Calculated properties

the reactant complex of the gas-phase reaction Ru(cyclo[CHCHCHCHN])(EtCp) + SiH(OSiH3)3 → RuH(cyclo[CHCHCHCHN]) + Si(OSiH3)3(cyclo[C(CH2CH3)CHCHCHCH]) (singlet; second reactant: a molecular model of a hydride; surface modeled: silica) was studied in ωB97X-D3(BJ), where its Si–C separation for the bond created by the reaction equals 4.62 Å and its Si-C Mayer bond order (bond formed by the reaction) equals 0.00.
Interstitial H at the coherent twin boundary on (111) in Pt (platinum) (space group Fm-3m) was studied in DFT-r2SCAN, where its Bader charge on H at the most stable fault site equals -0.02 e, its distance between hydrogen and its closest atom at the energetically most favorable site in the fault equals 1.736 Å, its QTAIM charge of H at a site remote from the fault equals -0.06 e, its d_NN(H) far from the fault equals 1.805 Å and its relaxation volume at a bulk-like site far from the fault plane equals 4.0 Å3.
Within r²SCAN on r²SCAN+rVV10 geometries, an N atom (in C7H12HfNO; bonded to 2 C and Hf; accepting an H bond from O) of the adsorbed product of the step O-Hf(C5H5)(NMe2)2* + H2O → O-Hf(C5H5)(NMe2)(OH)* + HNMe2 (earlier: HfCp(NMe2)3 binds at O-H and loses NMe2 as HNMe2) on amorphous Ta2O5 with 4.7 OH per nm² (coverage 0.79 per nm²) (remark: one small patch, and a learned potential made the glass; the surface is metastable, as it has a lower form; the product may have lower forms) is found to have a Bader atomic charge q(N) in the electronic ground state of -1.29 e, a net Bader charge of the core-ionized nitrogen atom, core-hole charge included of -1.20 e and an increase in the adsorbate's Bader electron population with the core hole (an overestimate of the charge transfer) of 0.19.
Within ωB97M-V/SMD//B3LYP-D4, the aqueous cleavage of the Si-O bond of Si(OH)2-O in the ring Si(OH)2O(SiH2O)3 (a cluster model of SiO2) by HF with H3PO4 (3 additional explicit water molecules, 1 M preassociated etchant, associative pathway) (remark: this method missed its lab check; in ωB97M-V/SMD it lies below a neighboring minimum, so is no barrier from that side) is found to have a ΔG(TS2, Si–O cleavage + H transfer) vs. separated reactants at 25 °C of 43.9 kJ mol⁻¹.
An In atom (with a share of the trapped electrons; neighbours O at 2.08, 2.14 and 2.24 Å; nearest metal Zn at 2.46 Å; 3.08 Å from the defect) at an O vacancy holding one H (charge -1; as H on metal; the missing O was bonded to 3 Zn; nearest metals Zn at 1.7 Å, Zn at 1.7 Å, Zn at 2.8 Å, Zn at 3.1 Å and In at 3.1 Å) in a-InZnO (In:Zn = 1:2) was studied in HSE06 on r²SCAN geometries (remark: such values missed their lab check, which had only other elements; a learned potential made the glass; it may ionize in a larger cell; metals trap two of the electrons, and in HSE06 such forms are almost never as stable as charge +1; includes a lasting rearrangement of the glass), where its C_Q (e²qQ/h) of ¹¹⁵In equals -373 MHz and its asymmetry parameter η of the electric field gradient tensor equals 0.51.
Within r²SCAN on rescaled PBEsol geometries, a free-standing 1.1 nm thick (110) film of Ni (nickel) (space group Fm-3m) (9-layer slab) (remark: not checked against measurements) is found to have an excess energy with respect to bulk at 0 K of 0.297 eV per atom and a (E − E_bulk)/A at 0 K (A the nominal surface area) of 2.50 J/m².
Within DFT-HSE06, the (Si_Ga–N_As) defect complex in ZB gallium(III) arsenide (charge 0, spin 1/2, about Cs symmetry, nucleus: Ga with 4 As at 2.45 to 2.48 Å, 7.59 Å from the atom with the most spin, mean of 2 alike) (remark: this charge is never the stable one; probably depends on the cell's size) is found to have a spin density integrated over the atom's Voronoi cell of 0.018 electrons, a spin-up minus spin-down s occupation in the atom's PAW sphere of 0.009 electrons, a local p-channel spin population (PAW-sphere projection) of 0.006 electrons and an integrated d spin density inside the atomic PAW sphere of 0.001 electrons.
Within r²SCAN ΔSCF, the (Cu_i–Mg_Hf) defect complex in monoclinic hafnium dioxide (space group P2_1/c) (charge -1, atom: O with 2 Hf at 2.02 to 2.11 Å, 1 Mg at 2.10 Å and 1 Cu at 2.16 Å, 2.1 Å from the defect) (remark: such values missed their lab check) is found to have an O 1s BE shift referenced to the same crystallographic site in the pristine host of -0.48 eV, an O 1s core-level binding energy shift relative to the average over O sites in the perfect crystal of -0.73 eV, an O 1s initial-state CLS vs. the equivalent site in defect-free bulk of -0.38 eV and a final-state contribution to the O 1s core-level shift relative to the same site in the perfect crystal of -0.10 eV.
Within DFT-HSE06, Si_i in BN (boron nitride) (space group F-43m) (lowest-energy state along the hop path) (remark: not checked against measurements) is found to have a P_min (q = 0), lowest principal value of the elastic dipole tensor P_ij (P > 0 for expansion) of 26.3 eV, a middle principal value of the elastic dipole tensor P_ij at q = 0 (positive = expands the crystal) of 39.7 eV and a maximum eigenvalue of the elastic dipole tensor P_ij for q = 0 (positive = expansive) of 67.7 eV.
loss of SiH3 from adsorbed SiH3CH3, giving CH3* and SiH3*, on Si-terminated CoSi2(111) already carrying 6.3 CH2CHCH2 per nm² (slab cell with a surface area of 1.12 nm²) was studied in harmonic transition-state theory on rev-vdW-DF2 (remark: this method missed its lab check on clean surfaces' barriers; the barrier may be too high, as the path starts above the reactants' lowest state; a structure isn't fully relaxed; the surface itself rearranges; the layer rearranges into a higher form than its reference, and a lower one may exist; the search may have missed a lower arrangement of the layer; the barrier may be too low, as DFT didn't follow the whole path), where its base-10 logarithm of the reaction probability per incident gas molecule at 300 °C, if not blocked by the layer equals -29.5.
A hydroxyl's O at interstitial H (charge +1) in amorphous mixed oxide of indium, gallium and zinc in the atomic proportions 1:4:1 was studied in LAK with a full core hole on r²SCAN geometries (remark: such values missed their lab check; a learned potential made the glass; some sites include a lasting rearrangement of the glass), where its average defect-induced shift in the oxygen K-edge absorption onset over 32 sites, each referenced to the same atom without the defect equals 1.90 eV, its O K-edge absorption onset shift relative to the same atom without the defect, minimum over 32 sites equals 1.17 eV, its displacement of the oxygen K-edge absorption threshold energy from the same atom's defect-free value, maximum over 32 sites equals 2.52 eV, its SD (1σ) of the shift in O K-edge XANES onset energy over 32 sites equals 0.35 eV, its edge-onset shift of the O K-edge X-ray absorption, same atom with versus without the defect, mean over 7 sites bonded to 2 Ga equals 1.69 eV and its average defect-induced shift in the oxygen K-edge absorption onset over the 6 sites with 1 Ga and 1 Zn bonded neighbours, each referenced to the same atom without the defect equals 2.04 eV.
Within PBE0-D3(BJ)/SMD//B3LYP-D4, the aqueous cleavage of the Si-O bond of Si(CH3)2-O in the ring Si(CH3)2O(SiH2O)3 (a cluster model of a low-k organosilicate) by HF with H3O⁺ (3 further explicit waters, etchant at 1 mol/L, its parts already together, direct path with no adduct) (remark: this method missed its lab check; the change with temperature is unreliable) is found to have a per-bond log10 TST rate (rate in s⁻¹) for 1 M preassociated etchant at T = 80 °C of -2.5.
A Cl atom (bonded to Ti of the surface; Cl-surface Ti 2.31 Å; one of 2 alike) of reacted GeCl4 (split into Ge (on Si) and 4 × Cl (on Ti)) on bare TiSi2 (001) substrate (C54 phase) (at a coverage of 0.64/nm²) was studied in PBEsol ΔSCF on r²SCAN+rVV10 geometries (remark: its lab check passed, but had no case like this; the thin slab distorts; the surface is metastable, as it has a lower form; other products may be lower), where its Cl 2p3/2 BE (vs. E_F, one-point calibration to experiment) equals 198.36 eV.
A Cl atom (in Cl3Si; bonded to Si) of the adsorbed product of the step SiCl3* → SiCl2* + Cl* (earlier: Si2Cl6 dissociates at its bond to SiCl3; SiCl3 = trichlorosilyl) on bare TiN(100) (coverage 0.86 per nm²) was studied in r²SCAN on r²SCAN+rVV10 geometries (remark: the program warned about the relaxation's electronic state; the product may have lower forms; a charge-transfer final state, so the main line may lie higher), where its net Bader charge of the core-ionized chlorine atom, core-hole charge included equals -0.05 e and its increase in the adsorbate's Bader electron population with the core hole (an overestimate of the charge transfer) equals 0.61.
Within r²SCAN+rVV10, Al2SeTe2 quintuple layer of α-In2Se3 type (Te-Al-Se-Al-Te from the top) (AbCaB stacking (octahedral metals, centred middle anion), cell fixed to the polar form) (remark: not checked against measurements) is found to have an energy relative to the polar phase of 610.79 meV per 5-atom cell.
Within DFT (LDA), polar orthorhombic (Pca21) HfO2 with Sc on 6.25% of the cation sites and compensating vacancies on 1.56% of the O sites ((001) film at +3% biaxial strain, one quasi-random Hf30Sc2O63 cell, uniform polarization reversal with oxygen crossing the cation planes, through Pbcm) (remark: not checked against measurements) is found to have a barrier height for polarization switching of 154.5 meV per formula unit, an energy of the polarization-reversed state with respect to the starting state, for a fixed dopant arrangement of 2.2 meV per formula unit and a switched charge density along c divided by two (P_s) of 69.4 μC cm⁻².
rock salt AlN with As on 8.33% of the anion sites (fully relaxed Al48N44As4 supercell) was studied in DFT (LDA) (remark: the same calculation in r2SCAN+rVV10 missed its lab check), where its ΔE vs. wurtzite (B4) equals 363.7 meV per formula unit.
An O atom (neighbours In at 2.16 Å (which has 4 O), In at 2.31 Å (6 O), In at 2.33 Å (5 O), In at 2.59 Å (5 O), In at 2.62 Å (5 O); 2.99 Å from the defect) at an O vacancy (charge +1; the missing O was bonded to 3 In; nearest metals In at 2.2 Å, In at 2.3 Å, In at 2.8 Å, Zn at 3.6 Å and In at 3.7 Å) in amorphous mixed oxide of indium, gallium and zinc in the atomic proportions 10:1:1 was studied in DFT-r2SCAN (remark: a learned potential made the glass; it may ionize in a larger cell; this form is never the stable one in HSE06), where its s-like net spin within the atom's PAW radius equals 0.009 electrons and its l = 1 projected spin population in the atom's PAW augmentation sphere equals 0.078 electrons.
Within r²SCAN+rVV10, an AlInS2Se monolayer of the α-In2Se3 structure type, stacked S-Al-Se-In-S upward from the bottom (the polar form is the one with its fourfold metal below, in a form with sixfold metals and the middle anion off-centre, on its own relaxed lattice) (remark: not checked against measurements) is found to have an energy relative to the polar phase of 43.27 meV per 5-atom cell.
Within HISS, an interstitial H atom next to a vanadium-on-Si substitution in 4H-silicon carbide (Si(k) site, total magnetization 1 μ_B (q = +1) and 2 μ_B (q = 0)) is found to have a configuration coordinate displacement ΔQ for the +1/0 transition of 2.15 amu^½ Å and a largest atomic displacement between the +1 and 0 charge states of 0.38 Å.
Sb_In in zinc-blende indium(III) phosphide (space group F-43m) (spin-polarized, total moment 1 μB at charge state +1 and 0 μB at charge state 0) was studied in DFT-HSE06 (remark: such barriers missed their lab check, and real ones can be far lower), where its classical electron trapping barrier from configuration-coordinate potential energy curves, defect charge +1 before capture equals 0.00 eV, its Marcus barrier for electron capture in charge state +1 equals 0.00 eV, its ΔE_b for hole capture, q = 0 (classical, from potential energy curves along the configuration coordinate) equals 1.57 eV and its Marcus barrier for valence-band hole capture by the 0 charge state equals 1.24 eV.
Within PBE0-D3(BJ) on r²SCAN+rVV10 geometries, one NO molecule in amorphous SiO2 with one OH group per six Si atoms (Si36O75H6 model) (at one cell's bottleneck, in a ring of 7 Si and 7 O atoms, centred 2.02 Å from the nearest atom of the undisturbed glass, closest contact O to H 2.38 Å) (remark: not checked against measurements; the glass is a bond-switching model; the search can miss sites where the gas takes an electron or reacts; the top is approximate, as no saddle converged) is found to have an activation energy of permeability (peak of the lowest-barrier path across the glass, gas-phase reference) of 0.93 eV and a bottleneck energy of the easiest diffusion path through the glass, relative to the most stable site of 1.19 eV.
OH* on Si-terminated tetragonal WSi2(112) with O* preadsorbed at 14.5 nm⁻² (slab cell with a surface area of 1.24 nm²) was studied in rev-vdW-DF2 (remark: the surface itself rearranges; the layer rearranges into a higher form than its reference, and a lower one may exist; the layer has a lower arrangement that the search missed; may include a further rebuilding of the surface), where its net adsorbate charge (Bader partitioning of the electron density) equals -0.79 e, its ΔΦ_ads equals -0.11 eV and its wavenumber of the stiffest harmonic adsorbate mode equals 3716 cm^-1.
an interfacial N dangling bond backed by three Ga, with F added, in Al2SiO5/GaN(0001) (N-face GaN(000-1)/Al2SiO5, interface no. 2, 1.2 Å on the GaN side) was studied in DFT-r2SCAN (remark: one site in one model; the site was built around H, so may be tight; a lower structure may be missing; not checked against measurements), where its F binding energy at fixed charge state q = 0 (free-atom reference, positive = bound) equals 2.74 eV.